Computed values

CuZnInSb₂ (space group Pmmm) by LDA (remark: doubtful) => Fermi-level density of states 0.465 states/eV per atom
ZrPbS (space group P4/nmm), -4.5% (001) biaxial strain, out-of-plane dimension fixed by PBE => Fermi-level density of states 0.392 states/eV per atom, mean in-plane normal stress in the tension-positive convention -12.24 GPa
FeNi₃B₄ (space group Pm), [010], [001] shear strain component = +1.8% by PBE => Fermi-level density of states 0.405 states/eV per atom, spin polarisation of the electronic states near the Fermi level -11.20 %, largest on-site spin moment 0.920 μB
BiGaSe2Te (space group R3m) by r²SCAN+D3(BJ) => Fermi-level density of states 0.028 states/eV per atom
Mn₃Ni₃AsP₂ (space group P-62m) by PBE (remark: not the ground state) => Fermi-level density of states 0.786 states/eV per atom, spin polarisation of the electronic states near the Fermi level -29.67 %, largest on-site spin moment 2.588 μB
InS (space group P6₃/mmc), NiAs-type starting geometry by r²SCAN+rVV10 => Fermi-level density of states 0.311 states/eV per atom, ⟨vF⟩ 7.525 10⁵ m/s, E − E(P63/mmc) 184.3 meV/atom
K₂WCl₆ (space group Fm-3m), 1 GPa by AM05 => Fermi-level density of states 1.222 states/eV per atom
ordered Pb₃P₀.₅As₁.₅ (space group R-3m) by LDA (remark: doubtful) => Fermi-level density of states 0.159 states/eV per atom